Calculated properties

GaSCl (Pca2_1) by r²SCAN+rVV10 -> lowest optical vibration at Γ 59 cm⁻¹, highest vibration at Γ, with the longitudinal shift 429 cm⁻¹, static permittivity across the layers 4.42
Ba2Co2AlF11 (P3_2) by r²SCAN+U -> lowest optical vibration at Γ 39 cm⁻¹
TiV3O9 (C2/m) by r²SCAN+U -> lowest optical vibration at Γ 65 cm⁻¹
CaCu2Si2 (I4/mmm) by PBEsol -> lowest optical vibration at Γ 107 cm⁻¹, highest vibration at Γ, without the longitudinal shift 409 cm⁻¹, frequency of Ca in step with its own copies 187.7 cm⁻¹
CrO(PO4) (P4/n) by r²SCAN+rVV10 -> lowest optical vibration at Γ 152 cm⁻¹
Cu2Sc2O5 (Pna2_1) by r²SCAN+U -> lowest optical vibration at Γ 84 cm⁻¹
Fe8O9 (P-1) by r²SCAN+U -> lowest optical vibration at Γ 98 cm⁻¹
TlPaO3 (Pm-3m) by PBEsol -> lowest optical vibration at Γ 48.5 cm⁻¹, highest vibration at Γ, without the longitudinal shift 428 cm⁻¹